Calculated properties

CsMg2Bi2 (space group I4/mmm)
functional: r2SCAN
density: 5.72 g/cm³
energy above competing phases: 40 meV/atom
cohesive energy: 2.21 eV/atom
states at Fermi level: 0.57 per eV per atom

ThPtSb (space group P4/nmm)
functional: PBE
density: 11.77 g/cm³
energy above competing phases: 337 meV/atom
cohesive energy: 5.65 eV/atom
states at Fermi level: 0.63 per eV per atom

LiGa2 (space group Imma)
functional: r2SCAN
density: 4.73 g/cm³
cohesive energy: 2.69 eV/atom
states at Fermi level: 0.214 per eV per atom

K8Hf4Te3F18 (space group P6_3/m)
functional: r2SCAN
density: 4.81 g/cm³
energy above competing phases: 61 meV/atom
cohesive energy: 4.86 eV/atom

PbZn2S2 (space group P3m1)
functional: PBEsol
density: 5.98 g/cm³
states at Fermi level: 0.14 per eV per atom

TlAuTe2 (space group C2/m)
functional: r2SCAN+rVV10
density: 8.53 g/cm³
energy above competing phases: 50 meV/atom
cohesive energy: 2.92 eV/atom
states at Fermi level: 0.25 per eV per atom

Pa2CO2 (space group P-3m1)
functional: r2SCAN
density: 11.43 g/cm³
energy above competing phases: 57 meV/atom
cohesive energy: 7.68 eV/atom
states at Fermi level: 0.46 per eV per atom

MgZrTa2O8 (space group C2/c)
functional: r2SCAN
density: 7.28 g/cm³
energy above competing phases: 1 meV/atom
cohesive energy: 7.13 eV/atom

K2CdTe2 (space group Immm)
functional: r2SCAN+rVV10
density: 4.15 g/cm³
energy above competing phases: 151 meV/atom
cohesive energy: 2.51 eV/atom

RbTi2SbO6 (space group Amm2)
functional: LDA
density: 5.50 g/cm³

LuMgPd2 (space group P4/mmm)
functional: PBEsol
density: 9.71 g/cm³
states at Fermi level: 0.38 per eV per atom

Li5NCl2 (space group R-3m)
functional: r2SCAN
density: 1.84 g/cm³
energy above competing phases: 0 meV/atom
cohesive energy: 3.18 eV/atom

Ca2Sn3Te5 (space group R-3m)
functional: r2SCAN+rVV10
density: 5.56 g/cm³
energy above competing phases: 25 meV/atom
cohesive energy: 3.65 eV/atom

barium calcium tungstate (space group I4/m)
functional: r2SCAN
density: 6.66 g/cm³
energy above competing phases: -69 meV/atom
cohesive energy: 6.19 eV/atom

LiSn (space group P2/m)
functional: r2SCAN+rVV10
density: 5.15 g/cm³
energy above competing phases: -22 meV/atom
cohesive energy: 2.89 eV/atom
states at Fermi level: 0.26 per eV per atom

Hf3Cl10 (space group P-1)
functional: r2SCAN+rVV10
density: 4.13 g/cm³
energy above competing phases: 30 meV/atom
cohesive energy: 4.63 eV/atom

LuAuTe2 (space group P-42_1m)
functional: r2SCAN
density: 9.38 g/cm³
energy above competing phases: 69 meV/atom
cohesive energy: 4.01 eV/atom

Li2Ag (space group P6/mmm)
functional: r2SCAN
density: 4.18 g/cm³
energy above competing phases: 10 meV/atom
cohesive energy: 2.14 eV/atom
states at Fermi level: 0.32 per eV per atom

SnGeTe2 (space group R3m)
functional: r2SCAN+rVV10
density: 6.27 g/cm³
energy above competing phases: 23 meV/atom
cohesive energy: 3.28 eV/atom

LiLuCo2B8 (space group Amm2)
functional: r2SCAN
density: 6.20 g/cm³
cohesive energy: 5.80 eV/atom
states at Fermi level: 0.164 per eV per atom

Zr3CuAl5 (space group P-3m1)
functional: r2SCAN
density: 5.09 g/cm³
energy above competing phases: -10 meV/atom
cohesive energy: 4.92 eV/atom
states at Fermi level: 0.51 per eV per atom

CrB-type ZrAl
functional: r2SCAN
density: 5.00 g/cm³
energy above competing phases: 22 meV/atom
cohesive energy: 5.16 eV/atom
states at Fermi level: 0.58 per eV per atom
experiment: density 5.022 g/cm³ (X-ray density)

Na3(SH)(SeH)2 (space group Cm)
functional: r2SCAN+rVV10
density: 2.67 g/cm³
energy above competing phases: 3 meV/atom
cohesive energy: 2.84 eV/atom

Mg6IrGe2H6 (space group I4/mmm)
functional: r2SCAN
density: 4.01 g/cm³
energy above competing phases: 68 meV/atom
cohesive energy: 2.93 eV/atom
states at Fermi level: 0.16 per eV per atom